RPBE-D3//r²SCAN+rVV10 run on SiMe3Cl adsorbed on Ge(100)-(2×1), with one SH and one H on each dimer, and every SH on the same side of the row, undissociated, 0.78 molecules/nm² (remark: not checked against measurements) finished: adsorption energy (negative if bound) = -0.39 eV
r²SCAN run on monoclinic ZrO2 (P21/c), Ca on Zr's site next to Ge on Zr's site, charge -2 (remark: such values missed their lab check) finished: initial-state O 1s binding-energy shift from the perfect crystal (one atom 4.3 Å from the defect's centre) = -0.73 eV
CCSD(T)//ωB97X-D3(BJ) run on the gas-phase insertion Al(CH3)2Cl + SiHCl → Al(SiHCl2)(CH3)2 finished: reaction enthalpy at 298 K = -110.0 kJ/mol
r²SCAN run on K interstitial in a-Y2Si2O7, charge: +1, configurational average over supercells (remark: not checked against measurements; a learned potential made the glass; a lower path may be missing) finished: barrier to migrate 10 Å from its lowest site = 3.57 eV
HISS run on zinc-blende GaP (F-43m), Pd on Ga's site, net spin 2 μB at charge +1 and 3 μB at charge 0 (remark: the spin is unsure; such barriers missed their lab check, and real ones can be far lower) finished: Marcus capture barrier (hole capture at charge 0) = 0.00 eV
r²SCAN run on tetragonal O3PbTi (P4mm), Re_{Ti} defect finished: Bader charge of the Re atom (defect charge +3) = 3.08 e, Bader charge of the Re atom (defect charge +2) = 2.84 e, Bader charge of the Re atom (defect charge +1) = 2.58 e, Bader charge of the Re atom (defect charge 0) = 2.31 e
HSE06+rVV10 on r²SCAN+rVV10 geometries run on single Pb atom on freestanding pristine monolayer 1H-MoSe2 (remark: the same calculation in r2SCAN+rVV10 missed its lab check) finished: binding energy (at its deepest site, against the free atom, positive if bound) = 1.07 eV, energy relative to the free atom (at the transition state for passing through) = 3.80 eV
HSE06-D3(BJ)//r²SCAN+rVV10 run on SiO2(101) (α-cristobalite, 4.9 single silanols/nm²), reaction O-Zr(NEtMe)3* + H → O-Zr(NEtMe)2(NMeCHMe)* + H2 (hydrogen abstraction by a radical; following O-H* + Zr(NEtMe)4 → O-Zr(NEtMe)3* + HNEtMe; the grafted Zr is bonded to one O and one OH of the surface), computational cell spanning 1.63 nm^2 (remark: not checked against measurements; no other adsorption site was searched) finished: adsorption energy before reaction (negative if bound) = 0.05 eV
r²SCAN run on amorphous In-Zn mixed oxide with a molar In-to-Zn ratio of 2:1, O atom (bonded to 4 In; 3.98 Å from the defect) at an O vacancy (charge +2; the missing O was bonded to 3 In and 1 Zn; nearest metals Zn at 2.0 Å, In at 2.4 Å, In at 2.5 Å, In at 2.6 Å and In at 3.3 Å) (remark: such values missed their lab check; a learned potential made the glass) finished: quadrupole coupling C_Q of ¹⁷O = -1.84 MHz, field-gradient asymmetry η = 0.86
LDA on r²SCAN+rVV10 geometries run on free-standing (111) slab of polar orthorhombic (Pca21) ZrO2 with 6 cation layers, polar axis c, with 1 × (OH⁻ added on the positive face and H⁺ added on the negative face), doped with 1 Si for Zr per 46 Å² cell, dopants in the outermost cation layer at the polarization's positive face (remark: not checked against measurements) finished: solution energy (taking up α-cristobalite and giving off monoclinic ZrO2) = 0.374 eV per Si
HISS run on β-Ga2O3, vanadium-for-Ga substitution, Ga site with O coordination number 6 and average bond distance 2.00 Å, supercell moment 1 μB for charge +1, 2 μB for charge 0 (remark: the host also self-traps holes; such barriers missed their lab check, and real ones can be far lower) finished: classical capture barrier from the configuration-coordinate curves (hole capture at charge 0) = 0.51 eV, Marcus capture barrier (hole capture at charge 0) = 0.46 eV
PW6B95-D3(BJ)//ωB97X-D3(BJ) run on gas-phase ligand exchange between Mo(N(CH3)2)4 and AlH3 yielding MoH(N(CH3)2)3 and AlH2(N(CH3)2) (remark: not checked against measurements) finished: reaction enthalpy at 298 K = -14.5 kJ/mol
harmonic transition-state theory on optB88-vdW//rev-vdW-DF2 run on elementary step Al(CH3)Cl* → AlCl* + CH3* on RuAl(110) with mixed Al/Ru termination (remark: the same calculation in rev-vdW-DF2 missed its lab check on barriers) finished: log10 of the forward rate constant in s⁻¹ (200 °C) = 9.7, log10 of the forward rate constant in s⁻¹ (300 °C) = 10.1, log10 of the forward rate constant in s⁻¹ (400 °C) = 10.3, log10 of the backward rate constant in s⁻¹ (300 °C, per site at unit coverages) = 10.6
r²SCAN run on amorphous InGaZnO_x (In/Ga/Zn molar ratio 3/1/1), O atom (bonded to 3 In; 2.90 Å from the defect) (the higher in coupling of 2 such) at interstitial H (charge -1; as H on metal; nearest metals In at 1.8 Å, In at 2.2 Å, In at 2.8 Å, Ga at 3.6 Å and In at 3.6 Å) (remark: such values missed their lab check; a learned potential made the glass; the structure isn't a minimum in HSE06; usually not the lowest form at this charge; includes a lasting rearrangement of the glass) finished: quadrupole coupling C_Q of ¹⁷O = 4.65 MHz, field-gradient asymmetry η = 0.70
harmonic transition-state theory on r²SCAN+rVV10//rev-vdW-DF2 run on WOI3(ads) → WI3(ads) + O(ads) on the W(110) surface (remark: the same calculation in rev-vdW-DF2 missed its lab check on barriers; further bonds break past the saddle) finished: log10 of the forward rate constant in s⁻¹ (200 °C) = 11.3, log10 of the forward rate constant in s⁻¹ (300 °C) = 11.6, log10 of the forward rate constant in s⁻¹ (400 °C) = 11.7
HSE06 on r²SCAN geometries run on amorphous In-Zn oxide (In:Zn = 1:1), O atom (bonded to 2 In and 2 Zn at 1.97 to 2.27 Å), defect-free, quenched sample 6 (remark: such values missed their lab check; a learned potential made the glass) finished: quadrupole coupling C_Q of ¹⁷O = 4.11 MHz
ωB97X-D3(BJ) run on transition state of the gas-phase ligand exchange SiH2(CH3)(N(CH3)2) + AlH3 → SiH3N(CH3)2 + AlH2(CH3), along the singlet reaction coordinate finished: Al-C distance (forming bond) = 2.06 Å, Al-C Mayer bond order (forming bond) = 0.66
DD-PBE0 on HSE06 geometries run on wurtzite GaN, Mg_{Ga}–Mg_{Ga} center, charge -1, spin 1/2, about Cs symmetry, nucleus: Ga with 4 N at 1.91 to 1.96 Å, 3.7 Å from the atom with the most spin, mean of 2 alike (remark: the isotropic part lacks core polarization) finished: isotropic ⁶⁹Ga hyperfine coupling a = -8.56 MHz, axial ⁶⁹Ga hyperfine coupling b (A∥ = a + 2b) = 0.28 MHz
DD-PBE0 run on F on O's site in amorphous In-Zn oxide (In:Zn = 1:3), at an O site originally bonded to Zn at 1.93 Å, Zn at 1.96 Å, In at 2.17 Å, Zn at 2.19 Å (remark: a learned potential made the glass; not checked against measurements; one site in one model) finished: Fermi level, counted upwards from the conduction band minimum, at which the ion takes two electrons and parts into a neutral O vacancy and a distant ion (charge +1) = 0.72 eV
harmonic transition-state theory on rev-vdW-DF2 run on SiH3OC(CH3)(CHC(CH3)(O))* → SiH2OC(CH3)(CHC(CH3)(O))* + H* on Ir(100) (remark: this method missed its lab check on barriers; it probably has a faster way to split; the saddle is mainly another motion than the bond's breaking) finished: log10 of the backward rate constant in s⁻¹ (300 °C, per site at unit coverages) = -6.2, log10 of the reaction probability per collision from the gas (300 °C) = 0.0
r²SCAN run on amorphous Ga-Zn mixed oxide with a molar Ga-to-Zn ratio of 5:1, O atom (bonded to 3 Ga; to 3 Ga and 1 Zn without the defect; 2.61 Å from the defect) at an O vacancy holding two H (charge +2; as one H on metal and a hydroxyl; the missing O was bonded to 3 Ga; nearest metals Ga at 1.6 Å, Ga at 2.6 Å, Ga at 3.0 Å, Ga at 3.3 Å and Ga at 3.3 Å) (remark: such values missed their lab check; a learned potential made the glass) finished: quadrupole coupling C_Q of ¹⁷O = 5.80 MHz, field-gradient asymmetry η = 0.29
DD-RSH-CAM run on Al2MgO4 spinel (Fd-3m), Ce_{Mg} defect (remark: not checked against measurements) finished: emission width at 300 K (electron capture at charge +2) = 0.86 eV
HSE run on ordered Mg0.5Zn0.5Se (P-4m2), Mo_{Mg} defect, ordered alloy finished: zero phonon line (hole capture at charge 0) = 1.77 eV, relaxation energy (hole capture at charge 0) = 0.41 eV, mean phonon energy (hole capture at charge 0) = 24 meV, lower bound on the Huang Rhys factor (hole capture at charge 0) = 17.0, classical barrier to nonradiative capture (hole capture at charge 0) = 1.15 eV, emission peak if radiative (hole capture at charge 0) = 1.37 eV
PBEsol ΔSCF on HSE06 geometries run on a-Al2O3/β-Ga2O3(-201), O atom (bonded to 3 Al at 1.75 to 1.89 Å; 4.4 Å from the defect's centre; 1.0 Å into the amorphous Al2O3 from the interface) at an O vacancy (charge +2; 1.0 Å into the amorphous Al2O3 from the interface) in a stack (remark: atoms' shifts narrowly missed their lab check; one small model of the interface; the glass has partly ordered; includes this model's interface dipole) finished: core-level O 1s binding-energy shift (relative to the mean line inside the β-Ga2O3 without the defect) = 1.15 eV, initial-state part of the O 1s shift (relative to the mean line inside the β-Ga2O3 without the defect) = 0.26 eV, final-state (screening) part of the O 1s shift (relative to the mean line inside the β-Ga2O3 without the defect) = 0.89 eV
harmonic transition-state theory on RPBE//rev-vdW-DF2 run on SiH2I2* → SiHI2* + H* on Co/Si-terminated CoSi(100) with 4.3 preadsorbed PF3 per nm², periodic surface cell of 1.17 square nanometres (remark: the reactant is unbound in this method, so this means little) finished: log10 of the forward rate constant in s⁻¹ (200 °C) = 1.1, log10 of the forward rate constant in s⁻¹ (300 °C) = 3.1, log10 of the forward rate constant in s⁻¹ (400 °C) = 4.5
B3LYP-D4/C-PCM run on second intermediate in the aqueous cleavage of the Ge-N bond of GeF3-NHGe(OH)3 (a cluster model of the oxidised surface of a nitride of Ge) by F⁻, 3 further explicit waters, etchant at 1 mol/L, associative path; at this point: adduct finished: Ge-N distance (bond to the leaving group) = 1.921 Å, Ge-O distance (new bond) = 2.032 Å, angle between the new bond and the bond to the leaving group = 90 degrees
LAK on r²SCAN geometries run on F-43m ZnSe containing 6.9×10²⁰ cm⁻³ of Sb_Se defects (3.12% of Se sites), ordered doping, neutral -43m-symmetry centers, lattice parameters constrained to undoped r2SCAN values, excluding spin-orbit coupling (remark: not checked against measurements; another form is close in energy, and other methods may prefer it; its carriers are neither clearly free nor bound) finished: shift of the conduction band edge on doping (aligned at the host's cores) = 0.088 eV, spectral weight kept by the conduction band edge = 97 %, share of the conduction band edge on Sb = 1.2 %, spin splitting of the conduction band edge (minority minus majority) = 0.008 eV
HSE06 on r²SCAN geometries run on amorphous Ga-Zn mixed oxide with a molar Ga-to-Zn ratio of 2:1, O atom (bonded to 1 Ga and 2 Zn; 2.62 Å from the defect) at interstitial H (charge +1; as a hydroxyl; nearest metals Ga at 2.4 Å, Ga at 2.6 Å, Zn at 2.6 Å, Ga at 2.6 Å and Zn at 3.2 Å) (remark: such values missed their lab check; a learned potential made the glass; the sign means little, as η is near 1) finished: quadrupole coupling C_Q of ¹⁷O = -3.33 MHz
HSE run on bixbyite O3Y2, Hf_{Y} defect, Y site with 6 O ligands, mean bond length 2.28 Å, net spin moment 1 μB when the charge is 0 and 0 μB when it is -1, metastable geometry at charge 0 (remark: a lower electronic state was found; such barriers missed their lab check, and real ones can be far lower) finished: classical capture barrier from the configuration-coordinate curves (electron capture at charge 0) = 0.15 eV, Marcus capture barrier (electron capture at charge 0) = 0.14 eV
optB88-vdW//rev-vdW-DF2 run on elementary step CH2OH* → CH2* + OH* on CoSi2(110) with mixed Co/Si termination (remark: the same calculation in rev-vdW-DF2 missed its lab check) finished: activation barrier from the adsorbed reactant = 0.39 eV
r²SCAN ΔSCF on r²SCAN+rVV10 geometries run on bare Mo(110), C atom (in C10H9Ni; bonded to 2 C, and to 3 Mo of the surface) of reacted NiCp2 (split into C10H9Ni (on Mo) and H (on Mo)), coverage 0.89 per nm² (remark: not checked against measurements; other products may be lower) finished: core-level C 1s binding-energy shift (relative to C bonded to 4 H in gaseous CH4, after adding the adsorbate-free surface's work function) = -2.60 eV, initial-state part of the C 1s shift (relative to C bonded to 4 H in gaseous CH4, after adding the adsorbate-free surface's work function) = 2.09 eV, final-state (screening) part of the C 1s shift (relative to C bonded to 4 H in gaseous CH4, after adding the adsorbate-free surface's work function) = -4.69 eV
RPBE on r²SCAN geometries run on initially adsorbate-free TiN(100) slab with O added at an areal density of 16.8 nm⁻², recoil ejection of O from the surface, momentum imparted along the outward normal to O lying 3.24 Å below the uppermost atom and held to the surface by 2 O-Ti bonds, 0.71 nm² surface cell at 0 K (remark: not checked against measurements) finished: frozen-atom removal energy (to take neutral O far away with every atom frozen) = 8.07 eV